DFT results

- Rh₂BeSiO₆ (P-6m2): r²SCAN density 6.00 g cm⁻³, cohesion energy 5.21 eV atom⁻¹
- cesium iridium phosphide CsIr₂P₂ (I4/mmm): r²SCAN r2SCAN resistivity of a square wire of width 8 nm at 300 K 35.6 micro-ohm cm